DFT results

optB88-vdW//rev-vdW-DF2 predicts that the reaction (CH3)3CNH2* + O* → CH3C(CH2)(CH3)NH2* + OH* on Ru(0001) (remark: not checked against measurements) has a reaction energy (each species adsorbed separately) of 0.54 eV.